Computed values

Cu₃Ge(311) surface in Pm3̄m, #221, 11.0 Å thick layer | optPBE-vdW | density of electronic states g(E) within roughly 0.2 eV on either side of the Fermi level: 0.339 states/eV per atom
Ti₄C(101̄1) surface in R3̄m, #166, 7.7 Å thick layer | r2SCAN+D3(BJ)-ATM | density of electronic states g(E) within roughly 0.2 eV on either side of the Fermi level: 0.944 states/eV per atom
Cu₄ScP₂, (11-20) film, ~8 Å thick, indexed on the ordered crystal's axes, outermost Cu replaced by Au | LDA | density of electronic states g(E) within roughly 0.2 eV on either side of the Fermi level: 0.245 states/eV per atom
PtLaGeSi in P2₁/m, #11 | r2SCAN+D3(BJ)-ATM+SOC | density of electronic states g(E) within roughly 0.2 eV on either side of the Fermi level: 0.341 states/eV per atom
In₃Ir(010) surface in Cmcm, #63, 9.6 Å thick layer | optB88-vdW | density of electronic states g(E) within roughly 0.2 eV on either side of the Fermi level: 0.511 states/eV per atom
In₃Pd₂Ca₃Ge(101̄0) surface in P6̄2m, #189, 13.1 Å thick layer | r²SCAN | density of electronic states g(E) within roughly 0.2 eV on either side of the Fermi level: 0.352 states/eV per atom
Ba2Pt in R-3m | r2SCAN+SOC | density of electronic states g(E) within roughly 0.2 eV on either side of the Fermi level: 0.512 states/eV per atom | average band velocity magnitude at EF: 4.338 10⁵ m/s
Zr2FeIn in P4/mmm, (110) surface, 6.7 Å film | r²SCAN | density of electronic states g(E) within roughly 0.2 eV on either side of the Fermi level: 0.657 states/eV per atom | DOS spin polarization near EF: -0.92 %
RhW(101) surface in P4/mmm, #123, 4.5 Å thick layer | r²SCAN | density of electronic states g(E) within roughly 0.2 eV on either side of the Fermi level: 1.026 states/eV per atom
Y4RuCu2Zn in R-3m | r²SCAN | density of electronic states g(E) within roughly 0.2 eV on either side of the Fermi level: 0.638 states/eV per atom
GaZn₂LaGe(010) surface in Imm2, #44, 8.6 Å thick layer | LDA (remark: doubtful) | density of electronic states g(E) within roughly 0.2 eV on either side of the Fermi level: 0.495 states/eV per atom
AlZn₃Ca in I4mm, #107 | r2SCAN+D3(BJ) | density of electronic states g(E) within roughly 0.2 eV on either side of the Fermi level: 0.383 states/eV per atom
HgPt, (110) film, t ≈ 8 Å, outermost Hg atoms replaced with Ag | HSE | density of electronic states g(E) within roughly 0.2 eV on either side of the Fermi level: 0.368 states/eV per atom
InZnPt, (110) film, t ≈ 11 Å, outermost In atoms replaced with Al | GGA-PBEsol | density of electronic states g(E) within roughly 0.2 eV on either side of the Fermi level: 0.461 states/eV per atom
TiSn2 in Fddd, (010) surface, 7.3 Å film | HSEsol | density of electronic states g(E) within roughly 0.2 eV on either side of the Fermi level: 0.488 states/eV per atom
CaSr₈(110) surface in I4/mmm, #139, 17.6 Å thick layer | r2SCAN+rVV10 | density of electronic states g(E) within roughly 0.2 eV on either side of the Fermi level: 1.244 states/eV per atom
CaRuRhAs2 in I-4m2 | MS-B86bl | density of electronic states g(E) within roughly 0.2 eV on either side of the Fermi level: 0.363 states/eV per atom
MoW₂TaP₄(112̄0) surface in P6̄m2, #187, 6.5 Å thick layer | r²SCAN | density of electronic states g(E) within roughly 0.2 eV on either side of the Fermi level: 0.754 states/eV per atom
AlRuTi₄N₂(112̄0) surface in P6̄m2, #187, 7.3 Å thick layer | optPBE-vdW | density of electronic states g(E) within roughly 0.2 eV on either side of the Fermi level: 0.736 states/eV per atom
Cu₅AgPt₄ in P4/mmm, #123 | r²SCAN | density of electronic states g(E) within roughly 0.2 eV on either side of the Fermi level: 0.608 states/eV per atom
Ni₂La₂GeSi(112̄0) surface in P6̄m2, #187, 6.1 Å thick layer | BEEF-vdW | density of electronic states g(E) within roughly 0.2 eV on either side of the Fermi level: 1.198 states/eV per atom
GaNi₂La₂(010) surface in C2/c, #15, 11.0 Å thick layer | r²SCAN | density of electronic states g(E) within roughly 0.2 eV on either side of the Fermi level: 0.771 states/eV per atom
Ir₃Ge(101) surface in I4/mcm, #140, 6.6 Å thick layer | HSE | density of electronic states g(E) within roughly 0.2 eV on either side of the Fermi level: 0.430 states/eV per atom
AlIr₃V₂(110) surface in P4/mmm, #123, 7.9 Å thick layer | GGA-PBEsol | density of electronic states g(E) within roughly 0.2 eV on either side of the Fermi level: 1.037 states/eV per atom
SnGaIrCa(010) surface in Cmc2₁, #36, 10.5 Å thick layer | GGA-PBEsol (remark: doubtful) | density of electronic states g(E) within roughly 0.2 eV on either side of the Fermi level: 0.522 states/eV per atom
Au₃SrSi₂(100) surface in C2/m, #12, 14.6 Å thick layer | r²SCAN (remark: doubtful) | density of electronic states g(E) within roughly 0.2 eV on either side of the Fermi level: 0.251 states/eV per atom
Zr4NbC4, (001) film, about 9 Å thick (on the ordered crystal's own axes), with B for the outermost C | GGA-PBEsol | density of electronic states g(E) within roughly 0.2 eV on either side of the Fermi level: 0.508 states/eV per atom
Rh₆Ca₂B(111) surface in Fm3̄m, #225, 4.7 Å thick layer | r²SCAN | density of electronic states g(E) within roughly 0.2 eV on either side of the Fermi level: 1.122 states/eV per atom
NiSc, (110) film, t ≈ 9 Å, outermost Ni atoms replaced with Pd | r²SCAN | density of electronic states g(E) within roughly 0.2 eV on either side of the Fermi level: 0.624 states/eV per atom
Zn₄AuHf(112̄0) surface in P6/mmm, #191, 8.6 Å thick layer | r2SCAN+D3(BJ)+SOC | density of electronic states g(E) within roughly 0.2 eV on either side of the Fermi level: 0.441 states/eV per atom
AlMn₂Si in I4/mmm, #139 | AM05 | density of electronic states g(E) within roughly 0.2 eV on either side of the Fermi level: 0.564 states/eV per atom | average band velocity magnitude at EF: 4.711 10⁵ m/s | DOS spin polarization near EF: -38.85 % | largest on-site spin moment: 2.058 Bohr magnetons
AlCr₄Nb₅(110) surface in P4/mmm, #123, 8.8 Å thick layer | r²SCAN | density of electronic states g(E) within roughly 0.2 eV on either side of the Fermi level: 0.942 states/eV per atom